Simulation summary

[r²SCAN on r²SCAN+rVV10 geometries] GaN(0001) with 3/4 ML of F (1 ML = one per top-layer Ga atom) (remark: the slab has an unscreened polarization field): high-frequency dielectric constant along the surface normal at the centre of a thin slab = 5.4